First-principles data

optB86b-vdW on r2SCAN geometries run on TiSi2 (No. 63), Zr(Si) defect, lowest-energy inequivalent site (remark: not checked against measurements) finished: solution energy (against bulk Zr and bulk Si) = 0.94 eV
DD-PBE0 on r2SCAN geometries run on an extra Y atom in amorphous Zr2Al2O7, charge +3, Fermi level at mid-gap, mean over cells' lowest sites (remark: not checked against measurements; a learned potential made the glass) finished: solution energy (against a free Y atom) = -9.27 eV
RPBE on r2SCAN geometries run on NiSi2 (No. 225), Mo(i) defect (remark: not checked against measurements) finished: solution energy (against bulk Mo) = 0.03 eV
PBE0-D3(BJ) on r2SCAN+rVV10 geometries run on SnO2 in non-crystalline form, one Kr atom, at the minimum-energy site of one simulation cell, centre 1.86 Å from the closest atom of the guest-free glass, closest contact Kr···O = 2.63 Å (remark: not checked against measurements; a learned potential made the glass) finished: solution energy (from the free gas, negative if bound) = 3.00 eV
DD-PBE0 on r2SCAN geometries run on added Ir atom in a-Si2N2O, total charge +1, E_F halfway between the band edges, sample mean over cells with the metal at each cell's lowest-energy site (remark: not checked against measurements; a learned potential made the glass; the guest binds to a flaw of the glass in some cells) finished: solution energy (against a free Ir atom) = -2.73 eV
DD-PBE0 on r2SCAN geometries run on an extra Rh atom in amorphous Ge2As3Se5, charge +1, Fermi level at mid-gap, mean over cells' lowest sites (remark: not checked against measurements; a learned potential made the glass; the guest binds to a flaw of the glass in some cells) finished: solution energy (against a free Rh atom) = -5.25 eV
PBEsol on r2SCAN geometries run on Zr (No. 194), K(Zr) defect (remark: not checked against measurements) finished: solution energy (against bulk K) = 3.24 eV
PBEsol on rescaled r2SCAN geometries run on WSi2 (No. 139), V_Si–C complex, C coordination: 1 Si + 4 W, vacancy E_f included, reference states: C (diamond) and pure Si (remark: not checked against measurements; vacancy energies converge slowly with the cell's size in this crystal) finished: solution energy (without zero-point energy) = 3.80 eV
r2SCAN run on Ti5Si3 (No. 193), Hf(Ti) defect, lowest-energy inequivalent site (remark: not checked against measurements) finished: solution energy (against bulk Hf and bulk Ti) = -0.08 eV
r2SCAN run on Nb4N3 (I4/mmm), B trapped at a vacancy of N, the lowest of the inequivalent N sites, B next to 6 Nb, including the vacancy's formation, B taken from α-rhombohedral B, removed N referred to the pure element (remark: not checked against measurements; a site further from the vacancy may bind it more) finished: solution energy (without zero-point energy) = 1.73 eV
RPBE on rescaled r2SCAN geometries run on TaB2 (No. 191), V_Ta–O complex, O neighboring 2 B, incl. Ta vacancy formation, μ_O from O2(g), μ_Ta from pure Ta (remark: not checked against measurements; the real crystal is probably full of vacancies, unlike this ideal one) finished: solution energy (without zero-point energy) = 1.00 eV, solution energy (with zero-point energy from r2SCAN) = 1.07 eV
rev-vdW-DF2 on r2SCAN+rVV10 geometries run on Zr2Al2O7 in non-crystalline form, one H2 molecule, at the minimum-energy site of one simulation cell, centre 2.08 Å from the closest atom of the guest-free glass, closest contact H···O = 1.94 Å (remark: not checked against measurements; a learned potential made the glass; for the intact gas, which may also react with the glass) finished: solution energy (from the free gas, negative if bound) = 0.46 eV
PBEsol on r2SCAN geometries run on IrO2 (No. 136), Y(Ir) defect, chemical potentials bounded by the elemental phases or spontaneous vacancy formation, competing compounds not considered (remark: not checked against measurements) finished: solution energy (Ir-rich, Y from bulk Y) = -5.54 eV, solution energy (O-rich, Y from bulk Y) = -8.19 eV
r2SCAN run on AlTa2C (No. 194), Fe(C) defect (remark: not checked against measurements) finished: solution energy (against bulk Fe and diamond) = 6.02 eV
optB86b-vdW on r2SCAN geometries run on NbC (No. 225), Au(C) defect (remark: not checked against measurements) finished: solution energy (against bulk Au and diamond) = 4.29 eV
optB86b-vdW on r2SCAN geometries run on TiB2 (No. 191), Sn(B) defect, chemical potentials bounded by the elemental phases or spontaneous vacancy formation, competing compounds not considered (remark: not checked against measurements; may not be converged with the cell's size) finished: solution energy (Ti-rich, Sn from bulk Sn) = 7.09 eV, solution energy (B-rich, Sn from bulk Sn) = 8.74 eV